DFT results

With r²SCAN, we obtain for WNbMoC₃ in P3m1 an electronic DOS in a window of about ±0.2 eV centered on the Fermi energy of 0.409 states/eV per atom.
With LDA, we obtain for Zn2SmNd in Fm-3m an electronic DOS in a window of about ±0.2 eV centered on the Fermi energy of 4.680 states/eV per atom, an average electron speed at the Fermi level of 0.654 10⁵ m/s, a spin polarisation of the electronic states near the Fermi level of 86.96 % and a largest single-site spin moment (m_max) of 6.030 μB.
With r²SCAN, we obtain for PbSnO2Se in I4mm an electronic DOS in a window of about ±0.2 eV centered on the Fermi energy of 0.372 states/eV per atom.
With PW91, we obtain for ordered Si₀.₇₅Sn₀.₂₅ in Fm3̄m an electronic DOS in a window of about ±0.2 eV centered on the Fermi energy of 0.545 states/eV per atom and an average electron speed at the Fermi level of 12.47 10⁵ m/s.